Simulation summary

formula; space group; theory; remark; highest-frequency Γ mode without LO–TO splitting [cm^-1]
Ta2VW3; Cmmm; PET-MAD-S 1.6 (machine-learned potential); without LO-TO splitting; 246
HfTiGe2; Amm2; PET-OMat-S (machine-learned potential); without LO-TO splitting; 282
CrCoCu; Imm2; MACE-MPA-0 (machine-learned potential); "doubtful: it relaxed to a cell whose proportions differ from the given one's by over 8%; without LO-TO splitting"; 236
ordered In0.4Ga0.6P0.2As0.8; R3m; GGA-PBEsol; without LO-TO splitting; 350
CdSnTe3; R3m; PET-OMat-S (machine-learned potential); without LO-TO splitting; 149
YScAlN3; C2/m; PET-OMat-S (machine-learned potential); without LO-TO splitting; 646
HgZn5Te6; Cm; SevenNet-0 (machine-learned potential); without LO-TO splitting; 164
PtNiGeSi; P4mm; GGA-PBEsol; without LO-TO splitting; 397